{"formula": "quaternary Heusler GaNiCoMn", "xc": "DFT-r2SCAN", "ε2^inter(0.5 eV)": 5.3, "ε2^inter(0.75 eV)": 4.2, "ε2^inter(1 eV)": 6.8, "ε2^inter(1.25 eV)": 9.1, "ε2^inter(1.5 eV)": 11, "ε2^inter(2 eV)": 24}